DFT results

Al3Sc (111) bonded to LaAlO3 (10−10) by r²SCAN+rVV10 → spacing 1.54 Å
Li2O (111) (Fm-3m)/BaCu2O2 (100) (I4_1/amd) junction by r²SCAN+rVV10 → work of separation 0.844 J/m², shortest distance across 1.87 Å, interface dipole -0.550 eV
Ir (111) bonded to Bi2O3 (−101) by r²SCAN+rVV10 (remark: this method failed a lab check: a work of adhesion's change between two substrates) → work of separation 1.15 J/m², work of adhesion (at most twice the metal's surface energy) 1.15 J/m², contact angle 127 degrees
Cmcm LaRh(001) on Cmcm CaPtO3(010) by r²SCAN+rVV10 → shortest distance across 2.15 Å, interface dipole -4.01 eV
Tb (0001) (P6_3/mmc)/W (110) (Im-3m) junction by r²SCAN+rVV10 → work of separation 3.62 J/m², shortest distance across 2.83 Å, contact potential -1.62 eV
WC (10-10) (P-6m2)/BaGeF6 (11-20) (R-3m) junction by r²SCAN+rVV10 → shortest distance across 2.90 Å, interface dipole 0.0563 eV
BAsO4 (100) (I-4)/GaAs (110) (F-43m) interface by r²SCAN+rVV10 with HSE06 band edges → valence offset (film less substrate) -4.14 eV, conduction offset (film less substrate) 1.30 eV
Cu2GeS3 (010) (Cc)/Cu3VS4 (110) (P-43m) junction by r²SCAN+rVV10 → work of separation 0.782 J/m², shortest distance across 2.16 Å, interface dipole 0.414 eV
Mo (100) (Im-3m)/HfO2 (100) (Pca2_1) junction by r²SCAN+rVV10 (remark: this method failed a lab check: work of separation) → work of separation 2.32 J/m²
Zr (0001) (P6_3/mmc)/Si3Ge (110) (P-4m2) [diamond structure (100)] interface by r²SCAN+rVV10 with HSE06 band edges (remark: this method failed a lab check: a barrier's change between two metals on one substrate) → electron barrier 0.385 eV, hole barrier 0.440 eV
CaCd2P2 (0001) (P-3m1)/HfO2 (001) (P4_2/nmc) junction, fit 2 by r²SCAN+rVV10 → work of separation 0.709 J/m², shortest distance across 2.31 Å, interface dipole -0.619 eV
WSe2 on GaSe by r²SCAN+rVV10 with HSE06 band edges (remark: this method failed a lab check: barrier for holes) → hole barrier from the lower sheet into the upper -1.09 eV